crystal	space group	case	method	remark	result
NiAs-type ScTe	-	W_{Sc}, 5.56% W doping	r²SCAN	-	lattice parameter a 4.101 angstrom; c-axis lattice parameter 6.934 angstrom; average distance from the impurity site to the 6 nearest atoms 2.848 angstrom; relative change in volume per atom -1.802 %
Zr₂N₂O	I4/mmm	V_{N} (q = 0), 25-site supercell	HSE06	-	calculated largest energy gap near the Fermi level 1.482 eV; calculated E_LUMO − E_HOMO 0.000 eV
CaLa₂CBi	P4/mmm	B_{C}, 16.7% B doping	HISS	-	electronic density of states near the Fermi level (within about 0.4 eV) 0.360 states/eV per atom
MgZn₅S₂Se₄	Cm	V_{Zn} (q = 0) (site 3 of 5), 24-site supercell	r²SCAN	doubtful: the moment doesn't fit the electron count, so bands are partly filled on this k-mesh	cell spin magnetic moment 1.462 μB; largest single-site spin moment (m_max) 0.234 μB